{"formula": "cubic Zn2SeO3", "sg": "#224", "xc": "revTPSS", "remark": "doubtful: it includes the strain energy of another functional's geometry", "energy of mixing from ZnO2 and ZnSe2 in the Fm-3m structure [meV/atom]": 141.6}